DFT results

[PBEsol] YPtGa₄ in Cmcm: ΔEf = -0.70 eV per atom
[PBEsol] NaZn₂GaO₄ in I4̄2m: ΔEf = -1.68 eV per atom
[rVV10] W₂Te₃Se₃ in P1̄: ΔEf = -0.01 eV per atom
[r2SCAN] Co3Ag3Cu2 in R3m: ΔEf = 0.25 eV per atom